ordered Pb<sub>4</sub>MgTe<sub>2.5</sub>S<sub>0.5</sub>Se<sub>2</sub> (space group Amm2); DFT-PBEsol (remark: doubtful: the cell and its end members may not have kept one structure); Pb<sub>4</sub>MgS<sub>3</sub>Se<sub>2</sub>–Pb<sub>4</sub>MgTe<sub>3</sub>Se<sub>2</sub> mixing energy (I4mm endmembers as reference) 18.83 meV atom⁻¹